When Al substituting for Zr complexed with Y substituting for Zr in monoclinic ZrO$_{2}$ (charge -1, spin 1/2, about C1 symmetry, nucleus: Zr with 7 O at 2.08 to 2.22 Å, 3.2 Å from the atom with the most spin) is calculated with PBEsol on HSE06 geometries (remark: this charge is never the stable one; the isotropic part is numerically unsure by about 3 MHz; the isotropic part lacks core polarization), the isotropic component of the ⁹¹Zr hyperfine tensor is 4.69 MHz.